Simulation summary

Crystal, Symmetry, Case, Method, Result
KIrPtSiAs, Imm2, -, r2SCAN, mean atomic volume 21.6 Å³ per atom
ordered Cd0.75Zn0.25O, Pmn21, -, r2SCAN+rVV10, mean atomic volume 14.8 Å³ per atom
ZrSc2N(010) surface, Immm, -, r2SCAN, vacuum work function 2.92 eV
olivine-type SnCa2S4, -, substitutional Na impurity at the Ca site (Na_{Ca}), "the study of a defect (r2SCAN+rVV10, against HSE06's band edges, with one trapped carrier's self-interaction removed)", "formation energy of the defect with the Fermi level at mid-gap, under growth conditions that favour it 0.34 eV"
Mg3SiTe(0001) surface, R-3m, -, r2SCAN+rVV10, surface formation energy 0.11 J/m2
MgZn2-type Au2K(0001) surface, -, -, r2SCAN, surface formation energy 0.40 J/m2
BaAl2C2, P21/m, (001) surface, r2SCAN, surface formation energy 0.93 J/m2
EuBa26Ge12O3, I4/m, -, r2SCAN, modulus of rigidity 15 GPa; modulus of elasticity in tension 38 GPa